Computed values

r²SCAN run on MoGa2 [Cmcm] finished: formation enthalpy = -0.18 eV/atom